Simulation summary

1. amorphous InGaZnO4, O atom (bonded to 1 In, 2 Ga and 1 Zn; 3.65 Å from the defect) at interstitial H (charge +1; as a hydroxyl; nearest metals In at 2.4 Å, In at 2.6 Å, Ga at 2.9 Å, In at 3.0 Å and Ga at 3.1 Å): LAK on r2SCAN geometries (remark: such values missed their lab check; a learned potential made the glass) ¹⁷O quadrupole coupling C_Q (eQV_zz/h) 2.78 MHz